First-principles data

Compound, Space group, Theory, Result
trigonal CuNiSb2, "P-3m1, no. 164", r²SCAN, 3d-projected local density of states at the Fermi level per eV per nickel atom 0.34; 3d-projected local density of states at the Fermi level per eV per copper atom 0.11; 5s-projected local density of states at the Fermi level per eV per antimony atom 0.062; 5p-projected local density of states at the Fermi level per eV per antimony atom 0.35
orthorhombic PtNiCoFe, "Pmmm, no. 47", r²SCAN, "absorption cross section per particle volume (C_abs/V) for a small sphere immersed in water, 400 to 700 nm 11 μm²/μm³; absorption cross section per particle volume (C_abs/V) for a small sphere immersed in water, 700 to 1350 nm 4.2 μm²/μm³"
monoclinic KCO2N5, "P21/c, no. 14", HSE06, calculated electronic band gap 4.21 eV
tetragonal Zr4YN4, "I4/m, no. 87", r²SCAN, elastic stiffness C11 359 GPa; elastic stiffness C12 107 GPa; elastic stiffness C13 108 GPa; elastic stiffness C33 430 GPa; elastic stiffness C44 119 GPa; elastic stiffness C66 124 GPa
cubic InLaFr2Cl6, "Fm-3m, no. 225", r2SCAN+rVV10, "Cl 3p electron count per atom (filled states) 5.5; chlorine 3p band centre (filled states only, valence band top at zero) -3.19 eV"
monoclinic PuBiSr2O6, "C2/m, no. 12", r²SCAN, volume per atom 15.9 Å³ per atom
tetragonal AuCuNi2N, "P4/mmm, no. 123", r²SCAN, imaginary part of the interband dielectric function at 0.5 eV 30; imaginary part of the interband dielectric function at 0.75 eV 26; imaginary part of the interband dielectric function at 1 eV 25; imaginary part of the interband dielectric function at 1.25 eV 19; imaginary part of the interband dielectric function at 1.5 eV 15; imaginary part of the interband dielectric function at 2 eV 19
InTeBr, P21/c, r2SCAN+rVV10, effective mass of holes at 14° to the a-axis 0.36 mₑ; effective hole mass along a direction tilted 14° from the normal to the a–b plane 1.9 mₑ; hole eff. mass (b direction) 2.1 mₑ
orthorhombic YbPrSe3, "Cmcm, no. 63", r2SCAN+rVV10, real part of the relative permittivity at 633 nm 7.5; imaginary dielectric function ε2(633 nm) 1.6
trigonal VMgTeO6, "P-31c, no. 163", r²SCAN, average Bader charge of Mg 1.79 e; average Bader charge of V 2.20 e; average Bader charge of Te 3.42 e; average Bader charge of O -1.24 e
cubic AuCu4Nd, "F-43m, no. 216", r²SCAN, optical reflectivity R at 450 nm 54 %; optical reflectivity R at 550 nm 56 %; optical reflectivity R at 633 nm 42 %; optical reflectivity R at 650 nm 39 %
trigonal ReY2Ba3O9, "P-3m1, no. 164", r²SCAN, average spin moment ms per Re site including the moments it induces 0.99 μ_B